- decomposition of adsorbed CCCCO to adsorbed CCC and adsorbed CO on the Mo(110) surface: harmonic transition-state theory on RPBE//rev-vdW-DF2 log₁₀ of the forward rate constant kf (s⁻¹) at 200 °C 8.3, log₁₀ of the forward rate constant kf (s⁻¹) at 300 °C 9.2, log₁₀ of the forward rate constant kf (s⁻¹) at 400 °C 9.9, log10(k_rev/s⁻¹) at 300 °C, per site at unit coverages 3.9
- the reaction CH3CH2C(O)CHCHCHCH* → CH3CH2C(O)CCHCHCH* + H* on Co(0001): harmonic transition-state theory on optB88-vdW//rev-vdW-DF2 (remark: the same calculation in rev-vdW-DF2 missed its lab check on barriers) log₁₀ of the forward rate constant kf (s⁻¹) at 200 °C 7.0, log₁₀ of the forward rate constant kf (s⁻¹) at 300 °C 8.1, log₁₀ of the forward rate constant kf (s⁻¹) at 400 °C 8.8, log10(k_rev/s⁻¹) at 300 °C, per site at unit coverages 6.5